DFT results

Crystal  Space group  Case  Functional  E_vac − EF [eV]
YGe₃  Cmcm  (021) face  r²SCAN+rVV10  4.56
TbReCo  Cmcm  (011) surface  r²SCAN  3.32
Re₂C  P6₃/mmc  (0001) face  r²SCAN  5.94
Ra₃Sn  Pnma  (010) face  r²SCAN  2.23
MgAg₆Cd  Fm3̄m  (110) face  r²SCAN  4.12
Zr₃O₂  R3̄c  (101̄0) face  r²SCAN  3.32
CmO₂  Fm3̄m  (331) face  r²SCAN  5.08
MgB2C  Cmcm  (101) surface  r²SCAN  3.72
TaNbB₄  P6/mmm  (101̄3) face  r²SCAN  4.37
HoAu  Cmcm  (101) face  r²SCAN  3.43
MnBe₃  Pm3̄m  (111) face  PBEsol  5.26
BaCu₂Ga₂  I4/mmm  (001) face  r²SCAN  1.39
Rh3Ga3Ge4  Im-3m  (111) surface  r²SCAN  4.48
Co₃Ir  P6₃/mmc  (303̄1) face  r²SCAN  4.84
FeCo₂Si₆  P3̄m1  (101̄1) face  r²SCAN  5.14
MoReSi₂  P2₁  (101) face  r²SCAN  4.93
half-Heusler HfIrBi  -  (110) face  r²SCAN+rVV10  4.09
Ni₃Ge  I4/mmm  (112) face, spin-unpolarized  r²SCAN  4.92
ScMgAl₂  P4₂/mmc  (113) face  r²SCAN+rVV10  3.89
Sc₂TcAl  Fm3̄m  (110) face  r²SCAN+rVV10  3.85
Hf₂N (dihafnium nitride)  P4₂/mnm  (101) face  r²SCAN  3.29
NbP₂ (niobium diphosphide)  C2/m  (201̄) face  r²SCAN  5.08
NaCd₄O₄  I4/m  (112) face  PBEsol  3.34
C15 CuBe₂  -  (211) face  r²SCAN  4.82